First-principles data

an M-phase (P21/c) HfO2 (110) film with 8 layers of metal ions and vacuum on both sides (with 3 adsorbed HCl per face in a 38 Å² surface unit cell) was studied in r2SCAN+rVV10 (remark: not checked against measurements), where its mean bond length of OH bound to 3 cations (at the surface) equals 2.25 Å, its mean Bader charge of OH bound to 3 cations (at the surface) equals -0.67 e, its mean bond length of H2O bound to 1 cation (at the surface) equals 2.14 Å and its mean Bader charge of H2O bound to 1 cation (at the surface) equals -0.01 e. Within r2SCAN+rVV10, a free-standing (0001) film of 4 cation layers cut from hexagonal (P-3m1) La2O3 (Miller indices referred to a 3.9 × 3.9 × 6.1 Å cell, 2×2 surface cell, 1 H2O adsorbed per 53 Å² cell on each surface) (remark: not checked against measurements; it may have no barrier to the lower form; only metastable) is found to have a mean bond length of OH bound to 3 cations (at the surface) of 2.62 Å and a mean Bader charge of OH bound to 3 cations (at the surface) of -0.78 e.